Cu4CdZnSn2S8 (P-42m), (102) surface, ending in half a plane of S over Cu2ZnSnS2, from the bulk band edges
functional: HSE
electron affinity (EA): 4.78 eV

MgGaF5 (C2221), (010) surface, ending in 2 F over Mg, from the bulk band edges
functional: r²SCAN
electron affinity (EA): 1.46 eV

InGeTe3 (P-31m), (10-13) surface, ending in Te over Te, half a plane of Ge, Te, In, Te and Te, from the bulk band edges
functional: HSE
electron affinity (EA): 4.55 eV

corundum-type chromium(III) oxide, (0001) surface plane, Cr-terminated, with 3 O beneath, from the bulk band edges
functional: HSE
electron affinity (EA): 1.26 eV
measured: Cr2O3 (R-3c): electron affinity = 3.93 eV